compound & system & method & remark & χ (bulk CBM, P⁺ surface) [eV] & electron affinity (EA) based on the bulk conduction band edge, on the face with negative polarisation charge [eV] \\
\hline
freestanding ZrO2 membrane with (101) faces and 8 cation layers, derived from the polar oIII polymorph (Pca2_1) & polar axis [001], NH occupying surface O sites at a coverage of 3 per 37 Å² on each face & r2SCAN+rVV10 & not checked against measurements; it may have no barrier to the lower form; sensitive to the arrangement of H; only metastable; the k-mesh can miss a band edge & 0.72 & 2.26 \\
a free-standing (111) film of 2 cation layers cut from polar orthorhombic (Pca21) HfO2 & polar axis c, with 4 × (O replaced by 2 F) on each face per 45 Å² cell & HSE06 on r2SCAN+rVV10 geometries & not checked against measurements; it may have no barrier to the lower form; only metastable; the k-mesh can miss a band edge & 4.57 & 5.02 \\